{"compound": "Rh(CH2CHCHCH)Cp adsorbed on Rh(100)", "method": "rev-vdW-DF2", "remark": "this method missed its lab check; an adsorbate's ring lies on the surface, and has nearly left its metal", "formation energy (reference species: Rh(s), CH4(g), H2(g)) [eV]": 7.08}
{"compound": "Al(dmap)I adsorbed on Al/Cu-terminated θ-CuAl2(101)", "system": "dmap: 1-dimethylamino-2-propoxide", "method": "r2SCAN+rVV10//rev-vdW-DF2", "remark": "the same calculation in rev-vdW-DF2 missed its lab check", "formation energy relative to Al(s), CH4(g), H2O(g), NH3(g), HI(g) and H2(g) [eV]": 0.46}
{"compound": "AlH(N(CH3)3) adsorbed on Al-terminated D023-ZrAl3(110)", "method": "r2SCAN+rVV10//rev-vdW-DF2", "remark": "the same calculation in rev-vdW-DF2 missed its lab check", "formation energy referenced to solid Al and gas-phase CH4, NH3 and H2 [eV]": 1.73}
{"compound": "missing O atom near the Si(001) interface with nitrided SiO2", "system": "4.0 Å into a-SiO2 from interface 1, 2 Si neighbors, EF = E_VBM(Si), O2 molecule reference", "method": "HSE06", "remark": "one site in one model; not checked against measurements", "ΔEf, charge state +2 [eV]": 7.01, "ΔEf, charge state +1 [eV]": 7.21, "ΔEf, charge state 0 [eV]": 5.52}